Computed values

| Compound | Space group | Case | Functional | Remark | Result |
|---|---|---|---|---|---|
| baddeleyite-type HfO₂ | - | Ru substituting for Hf, net spin 2 μB at charge +2 and 3 μB at charge +1 | HISS | a lower electronic state was found; such values missed their lab check | E_rel (q = +2, from the q = +1 geometry) 1.06 eV; electron–phonon coupling strength (Huang–Rhys factor) in charge state +2, from the geometry of charge state +1 26; effective vibrational quantum ħΩ at charge +2 along the generalized coordinate Q between charge states +2 and +1 34 meV; E_rel (q = +1, from the q = +2 geometry) 1.66 eV; electron–phonon coupling strength (Huang–Rhys factor) in charge state +1, from the geometry of charge state +2 60; effective vibrational quantum ħΩ at charge +1 along the generalized coordinate Q between charge states +2 and +1 24 meV |
| β-Si3N4 | P63/m | Ge on Si's site, net spin 0 μB at charge 0 and 1 μB at charge -1 | r2SCAN | one charge is never the lowest (negative U); such values missed their lab check | E_rel (q = 0, from the q = -1 geometry) 1.61 eV; electron–phonon coupling strength (Huang–Rhys factor) in charge state 0, from the geometry of charge state -1 33; effective vibrational quantum ħΩ at charge 0 along the generalized coordinate Q between charge states 0 and -1 44 meV; effective vibrational quantum ħΩ at charge -1 along the generalized coordinate Q between charge states 0 and -1 40 meV; emission linewidth at 0 K for hole capture by the -1 charge state 0.69 eV |